| Formula | Symmetry | System | Method | Remark | Result |
|---|---|---|---|---|---|
| IrRh3 | Pmmm | neutral Rh-on-Ir antisite, 32-atom cell | r2SCAN | - | density of states within about 0.4 eV of the Fermi level 1.209 states/eV per atom |
| Ba2Cu5LaS6 | C2/m, no. 12 | Sb_S (3-fold site), on 1 of 12 sublattice sites | AM05 | doubtful: it includes the strain energy of another functional's geometry | substitution energy 2.23 eV |